Computed values

compound; symmetry; system; functional; remark; result
ZnO:I (P6₃mc) with [I] = 5.9×10²⁰ cm⁻³ (1.39% of O sites); -; periodic array of neutral dopants, at the undoped r2SCAN lattice; r2SCAN meta-GGA; not checked against measurements; "mean linear lattice strain if the cell were freed 0.464 %; lattice strain along c if the cell were freed 0.522 %; lattice strain perpendicular to c if the cell were freed 0.435 %; linear lattice strain per dopant density 7.89 Å³; theoretical change in the band gap from the dopants' lattice strain alone -0.022 eV"
[Te(HO2)(OH)3] dissolved in water; -; "seesaw, singlet, ligand bound by 1 O, protonated at O; ligand, in any protonation state: peroxide"; ωB97M-V/SMD//B3LYP-D4 with no outer waters; -; "HOMO energy -9.835 eV; LUMO energy (may be a diffuse state) 0.338 eV; continuum solvation energy -116.3 kJ/mol; dipole moment 5.90 D"
rutile TiO2; P42/mnm; Ni on Ti's site, net spin 0 μB at charge 0 and 1 μB at charge -1; HISS; "the same atoms are lower as another defect; the spin is unsure; depends on the cell's size; the host itself traps this carrier about as well; this method missed its lab check"; "transition level above valence band (0/-1) 0.59 eV; transition level below conduction band (0/-1) 3.56 eV"
amorphous Ta2O5 with 4.7 OH per nm²; -; "C atom (in C6H16HfN2; bonded to 3 H and C; one of 2 alike) of the adsorbed product of the step O-H* + O-Hf(NEtMe)3* → (O)2Hf(NEtMe)2* + HNEtMe (earlier: Hf(NEtMe)4 binds at O-H and loses NEtMe as HNEtMe), coverage 0.79 per nm²"; HSE06 ΔSCF on r2SCAN+rVV10 geometries; "its lab check passed, but had no case like this; one small patch, and a learned potential made the glass; the surface is metastable, as it has a lower form; the product may have lower forms"; core-level C 1s binding energy (from the vacuum level of the adsorbate-free surface, calibrated to one measured line) 289.44 eV
InP; -; Si_In-V_P, charge +1, spin 1/2, about Cs symmetry, nucleus: P with 4 In at 2.55 to 2.57 Å, 6.27 Å from the atom with the most spin; HSE06 hybrid DFT; -; "net spin on the atom (in its Voronoi cell) 0.018 electrons; net s spin on the atom (in its PAW sphere) 0.002 electrons; net p spin on the atom (in its PAW sphere) 0.009 electrons"
amorphous GeSe; -; reaction Ge-Ge + H2S → Ge-SH + H-Ge of one molecule with one Ge-Ge bond, at one 2.5 Å bond picked for a low product and as typical, with the attacked Ge bonded to 3 Se and 1 Ge, and the leaving Ge to 4 Ge at angles of 82°, 107° and 112° to the bond; rev-vdW-DF2 on r2SCAN+rVV10 geometries; "the same calculation in r2SCAN+rVV10 missed its lab check on reaction energies; a learned potential made the glass"; reaction energy (from the free gas and the empty glass, negative if favourable) 0.49 eV
neutral Zr–O bond hydrolysis in Zr(OH)3–OZr(OH)3 (ZrO2 cluster model) in water; -; 6 further explicit waters, in pure water, hydrolysis; PBE0-D3(BJ)/SMD//B3LYP-D4; "this method missed its lab check; the change with temperature is unreliable; the metal has fewer neighbors than in many solids, so may react far more easily than its film; the metal may hold too few waters; ωB97M-V's barriers on metals are below measured ones; forms with a further bridge, which can be much lower, were left out"; "log10 of the Eyring rate per bond in s⁻¹ (80 °C, in pure water) 7.3; log10 of the Eyring rate per bond in s⁻¹ (160 °C, in pure water) 8.2"
Ga vacancy near the interface of Si3N4 on polar Al0.25Ga0.75N; -; 3.2 Å into the Al0.25Ga0.75N from interface 1, the metal face, (0001), of Al0.25Ga0.75N against Si3N4, at a site bonded to 4 N; HSE06 hybrid DFT; "one site in one model; this method missed its lab check"; "vertical level above valence band of Al0.25Ga0.75N (charge -2 to -3) 3.10 eV; relaxation energy after the vertical transition (charge -2 to -3) 0.73 eV; vertical level above valence band of Al0.25Ga0.75N (charge -3 to -2) 1.79 eV; relaxation energy after the vertical transition (charge -3 to -2) 0.58 eV; mass-weighted displacement ΔQ between the charge states (-2/-3) 2.0 amu^½ Å"